DFT results

formula, space group, method, remark, ratio of bulk modulus to shear modulus, speed of longitudinal sound waves [km s⁻¹], transverse speed of sound [km s⁻¹], mean sound velocity v_m [km s⁻¹], θ_D [K], glass limit of κ_lat [W m-1 K-1]
triclinic C₅H₁₁F₃N₂, "P1̄, triclinic", r²SCAN+rVV10, -, 2.98, 3.81, 1.84, 2.06, 304, 1.0
rhombohedral Y₂BiSe, "R3̄m, rhombohedral", r²SCAN+rVV10, "metallic, and in good metals electrons carry most of the heat", 1.67, 4.25, 2.45, 2.72, 269, 0.56
NaClO2, C2/c, DFT-r2SCAN, -, 1.94, 4.27, 2.36, 2.63, 319, 0.83
monoclinic CuWO₃F₂, "P2₁/m, monoclinic", DFT-r2SCAN, -, 1.75, 4.82, 2.75, 3.05, 390, 1.1
rhombohedral ScMgPd₄Sn₂, "R3̄m, rhombohedral", DFT-r2SCAN, "metallic, and in good metals electrons carry most of the heat", 3.36, 4.52, 2.09, 2.35, 272, 0.73
cubic MnRuRhSi, "F4̄3m, cubic", DFT-r2SCAN, "metallic, and in good metals electrons carry most of the heat", 2.07, 6.55, 3.55, 3.96, 502, 1.4
tetragonal ScPt₇Ge₂, "I4/mmm, tetragonal", DFT-r2SCAN, "metallic, and in good metals electrons carry most of the heat", 3.00, 4.33, 2.08, 2.34, 275, 0.74
orthorhombic MgPd₄Sb, "Cmmm, orthorhombic", DFT-r2SCAN, "metallic, and in good metals electrons carry most of the heat", 5.42, 4.21, 1.62, 1.84, 217, 0.65